Within DFT (PBEsol), the band of the bend of OH bonded to Si (mixed with the antisymmetric Si-O stretch of O bonded to two Si; the higher in wavenumber of 2 such; one mode per cell) at the reacting site before the step O-H* + O-SiH3* → (O)2SiH2* + H2 (earlier: SiH3(NiPr2) binds at O-H and loses NiPr2 as HNiPr2) on a-SiO2 surface at a coverage of 4.1 OH/nm² (in-plane cell area of 1.5 nm²) (remark: not checked against measurements; one small patch, and a learned potential made the glass) is found to have an IR intensity per cell with the field normal to the surface of 35 km/mol.